Simulation summary

- ilmenite-type NaNbO₃, neutral missing Na atom, 40-atom supercell: PBE net spin moment of the cell 1 μB, largest spin moment on one atom 0.095 μB
- rhombohedral Hf₃ZrCN₃ (R3m): PBE lattice constant a 3.244 Å, lattice constant c 31.80 Å, density 11.70 g/cm³, mean distance to the nearest neighbour 2.281 Å, shortest distance between two atoms 2.252 Å